Simulation summary

According to PBEsol ΔSCF on r²SCAN geometries, the Ga-Cl pair (Ga_Al–Cl_O) in α-Al2O3 (No. 167) (charge -1, atom: Cl with 3 Al at 2.13 to 2.23 Å, 1 Ga at 2.55 Å and 4 O at 2.69 to 2.74 Å, part of the defect) (remark: such values missed their lab check, which had only other elements) has a core-level Cl 2p binding-energy shift (relative to Cl on O's site at charge +1) of -1.56 eV.
According to HSE06 ΔSCF on r²SCAN geometries, Cl on C's site next to P on Si's site in 4H-SiC (P63mc) (4H polytype, charge +2, on the C site with 4 Si at 1.89 Å and the Si site with 4 C at 1.89 to 1.90 Å, atom: Cl with 3 Si at 2.24 to 2.28 Å and 1 P at 2.74 Å, part of the defect) (remark: such values missed their lab check, which had only other elements) has a core-level Cl 2p binding-energy shift (relative to Cl on C's site at charge +3) of -0.91 eV.
According to PBEsol ΔSCF on r²SCAN geometries, Cl on O's site next to Mg on Ga's site in β-Ga2O3 (C2/m) (charge 0, on the Ga site with 6 O at 1.94 to 2.07 Å and the O site with 3 Ga at 1.84 to 1.94 Å, atom: Cl with 2 Ga at 2.24 to 2.38 Å, 1 Mg at 2.40 Å and 3 O at 2.84 to 2.87 Å, part of the defect) (remark: such values missed their lab check, which had only other elements) has a core-level Cl 2p binding-energy shift (relative to Cl on O's site at charge +1) of -0.43 eV.
At the r²SCAN ΔSCF level, the vacancy-Cl pair (V_Cd–Cl_Te) in zincblende CdTe (charge -1, atom: Cl with 3 Cd at 2.74 Å, part of the defect) (remark: such values missed their lab check, which had only other elements) shows a core-level Cl 2p binding-energy shift (relative to Cl on Te's site at charge +1) of -0.54 eV, an initial-state part of the Cl 2p shift (relative to Cl on Te's site at charge +1) of -0.66 eV and a final-state (screening) part of the Cl 2p shift (relative to Cl on Te's site at charge +1) of 0.12 eV.